Computed values

compound, space group, method, computed bandgap energy [eV]
CuNi3Ti12, #139, HSE, 0.0